[r2SCAN on HSE06 geometries] alpha-quartz SiO2, substitutional Sc on the Si site (ScSi), 0 charge state, S = 1/2, symmetry close to C1 (remark: HSE06, which gave the structure, may spread the hole too far): net spin on all the O atoms = 1.04 electrons, net spin on all the Sc atoms = -0.02 electrons, net spin on all the Si atoms = -0.01 electrons
[HSE06 hybrid DFT] wurtzite ZnO in P6_3mc, zinc–oxygen divacancy (VZn–VO), net charge +2, S = 1 spin state, roughly Cs-symmetric: net spin on all the O atoms = 1.96 electrons, net spin on all the Zn atoms = 0.04 electrons